DFT results

Calculations on the 237Np Mössbauer spectrum of K3Np(PO4)2 (P21/m) with DFT (r2SCAN) yield a Np isomer shift relative to NpAl2 of 35 mm/s.